Compound, Case, Functional, Remark, Result
amorphous InGaZnO4 with a low mass density of 5.24 g cm⁻³, "O atom (neighbours Ga at 1.86 Å (which has 4 O), Ga at 1.86 Å (4 O), Ga at 1.88 Å (4 O)), pristine, quenched model 7, 1 eV broadening, energies calibrated against the measured ZnO peak", r2SCAN with a full core hole, not checked against measurements; a learned potential made the glass, peak cross-section of the O K-edge absorption (1st of 2 peaks) 1.33 Mb; peak cross-section of the O K-edge absorption (2nd of 2 peaks) 1.08 Mb
amorphous Ga2O3, "O atom (neighbours Ga at 1.83 Å (which has 4 O), Ga at 1.89 Å (5 O), Ga at 2.01 Å (6 O)), defect-free, quenched sample 6, 1 eV broadening, energy scale calibrated to ZnO's measured peak", LAK with a full core hole on r2SCAN geometries, not checked against measurements; a learned potential made the glass, peak cross-section of the O K-edge absorption (1st of 2 peaks) 1.25 Mb; peak cross-section of the O K-edge absorption (2nd of 2 peaks) 0.87 Mb
non-crystalline Ga-Zn oxide of metal composition Ga:Zn = 2:1, "O atom (neighbours Zn at 1.83 Å (which has 3 O), Zn at 1.87 Å (4 O), Zn at 1.89 Å (4 O)), pristine, quenched model 6, 1 eV broadening, energies calibrated against the measured ZnO peak", r2SCAN with a full core hole, not checked against measurements; a learned potential made the glass, peak cross-section of the O K-edge absorption (1st of 3 peaks) 0.98 Mb; peak cross-section of the O K-edge absorption (2nd of 3 peaks) 0.58 Mb; peak cross-section of the O K-edge absorption (3rd of 3 peaks) 0.51 Mb
amorphous InGaZnO_x (In/Ga/Zn molar ratio 2/1/3), "O atom (neighbours Ga at 1.98 Å (which has 5 O), Zn at 2.02 Å (6 O), In at 2.22 Å (5 O), In at 2.30 Å (6 O)), pristine, quenched model 3, 1 eV broadening, energies calibrated against the measured ZnO peak", r2SCAN with a full core hole, not checked against measurements; a learned potential made the glass, peak cross-section of the O K-edge absorption (1st of 3 peaks) 0.87 Mb; peak cross-section of the O K-edge absorption (2nd of 3 peaks) 1.01 Mb; peak cross-section of the O K-edge absorption (3rd of 3 peaks) 0.73 Mb
non-crystalline Ga-Zn oxide of metal composition Ga:Zn = 1:2, "O atom (neighbours Zn at 1.91 Å (which has 4 O), Zn at 1.91 Å (4 O), Zn at 1.95 Å (4 O)), pristine, quenched model 4, 1 eV broadening, energies calibrated against the measured ZnO peak", LAK with a full core hole on r2SCAN geometries, not checked against measurements; a learned potential made the glass, peak cross-section of the O K-edge absorption (1st of 4 peaks) 1.03 Mb; peak cross-section of the O K-edge absorption (2nd of 4 peaks) 0.96 Mb; peak cross-section of the O K-edge absorption (3rd of 4 peaks) 0.45 Mb; peak cross-section of the O K-edge absorption (4th of 4 peaks) 0.42 Mb
amorphous In-Ga oxide (In:Ga = 1:2), "O atom (neighbours Ga at 1.88 Å (which has 5 O), Ga at 2.01 Å (6 O), In at 2.17 Å (6 O), In at 2.34 Å (6 O); 2.69 Å from the defect) at an O vacancy (charge +2; the missing O was bonded to 1 In and 2 Ga; nearest metals Ga at 2.1 Å, In at 2.1 Å, Ga at 2.2 Å, Ga at 2.6 Å and Ga at 3.4 Å), 1 eV broadening, energy scale calibrated to ZnO's measured peak", r2SCAN with a full core hole, not checked against measurements; a learned potential made the glass, peak cross-section of the O K-edge absorption (1st of 3 peaks) 1.13 Mb; peak cross-section of the O K-edge absorption (2nd of 3 peaks) 0.63 Mb; peak cross-section of the O K-edge absorption (3rd of 3 peaks) 0.66 Mb
non-crystalline Ga-Zn oxide of metal composition Ga:Zn = 1:1, "O atom (neighbours Ga at 1.83 Å (which has 5 O), Ga at 1.90 Å (5 O), Zn at 2.18 Å (6 O)), pristine, quenched model 4, 1 eV broadening, energies calibrated against the measured ZnO peak", LAK with a full core hole on r2SCAN geometries, not checked against measurements; a learned potential made the glass, peak cross-section of the O K-edge absorption (1st of 2 peaks) 1.22 Mb; peak cross-section of the O K-edge absorption (2nd of 2 peaks) 0.54 Mb
non-crystalline In-Zn oxide of metal composition In:Zn = 1:5, "O atom (neighbours Zn at 1.94 Å (which has 3 O), Zn at 1.98 Å (4 O), Zn at 2.05 Å (4 O), Zn at 2.25 Å (3 O); 2.91 Å from the defect) at an O vacancy (charge 0; the missing O was bonded to 1 In and 3 Zn; nearest metals Zn at 1.5 Å, Zn at 2.0 Å, Zn at 2.4 Å, In at 2.5 Å and Zn at 3.1 Å), broadening = 1 eV, energy calibrated to expt. ZnO peak", r2SCAN with half a core hole, not checked against measurements; a learned potential made the glass, peak cross-section of the O K-edge absorption (1st of 2 peaks) 0.94 Mb; peak cross-section of the O K-edge absorption (2nd of 2 peaks) 1.46 Mb
amorphous InGaZnO_x (In/Ga/Zn molar ratio 3/1/1), "O atom (neighbours Zn at 2.07 Å (which has 4 O), In at 2.10 Å (5 O), In at 2.27 Å (4 O), In at 2.29 Å (6 O); 1.7 Å from the defect) at an O vacancy (charge +2; the missing O was bonded to 2 In and 2 Zn; nearest metals In at 2.0 Å, In at 2.2 Å, Zn at 2.6 Å, Zn at 2.9 Å and Zn at 3.1 Å), broadening = 1 eV, energy calibrated to expt. ZnO peak", r2SCAN with a full core hole, not checked against measurements; a learned potential made the glass; includes a lasting rearrangement of the glass, peak cross-section of the O K-edge absorption (1st of 4 peaks) 1.00 Mb; peak cross-section of the O K-edge absorption (2nd of 4 peaks) 0.68 Mb; peak cross-section of the O K-edge absorption (3rd of 4 peaks) 0.57 Mb; peak cross-section of the O K-edge absorption (4th of 4 peaks) 0.46 Mb
amorphous InGaZnO_x (In/Ga/Zn molar ratio 1/4/1), "O atom (neighbours Ga at 1.91 Å (which has 5 O), Ga at 1.97 Å (5 O), In at 2.12 Å (6 O)), pristine, quenched model 8, 1 eV broadening, energies calibrated against the measured ZnO peak", r2SCAN with a full core hole, not checked against measurements; a learned potential made the glass, peak cross-section of the O K-edge absorption (1st of 4 peaks) 1.35 Mb; peak cross-section of the O K-edge absorption (2nd of 4 peaks) 0.61 Mb; peak cross-section of the O K-edge absorption (3rd of 4 peaks) 0.61 Mb; peak cross-section of the O K-edge absorption (4th of 4 peaks) 0.45 Mb
amorphous In-Ga-Zn oxide (In:Ga:Zn = 2:3:1), "O atom (neighbours In at 2.08 Å (which has 5 O), In at 2.08 Å (6 O), Zn at 2.15 Å (5 O), In at 2.50 Å (5 O); 3.76 Å from the defect) at an O vacancy (charge 0; the missing O was bonded to 3 In and 1 Ga; nearest metals In at 1.7 Å, In at 2.3 Å, Ga at 2.5 Å, Ga at 2.8 Å and In at 2.8 Å), 1 eV broadening, energy scale calibrated to ZnO's measured peak", r2SCAN with half a core hole, not checked against measurements; a learned potential made the glass, peak cross-section of the O K-edge absorption (1st of 3 peaks) 0.79 Mb; peak cross-section of the O K-edge absorption (2nd of 3 peaks) 0.96 Mb; peak cross-section of the O K-edge absorption (3rd of 3 peaks) 0.35 Mb